## AgZnInSe3 (Cm, #8)
r²SCAN results
atomic volume: 26.2 Å³ per atom

## Bi3Mo2AsO12 (P1, #1)
phonons at Γ and the response to a field (r2SCAN) results
DC dielectric constant specified in the AMSET settings: 26.1
effective polar phonon frequency in energy units: 44 meV